Crystal  Space group  System  Functional  Result
K2SrZn2Se3S  P1  P1 order with 41% unlike pairs  r2SCAN meta-GGA  average volume per atom 27.8 A^3/atom
In2Hf2C  R-3m, #166  +3% biaxial strain parallel to (0001)  r²SCAN+SOC  density of electronic states g(E) within roughly 0.2 eV on either side of the Fermi level 0.333 states/eV per atom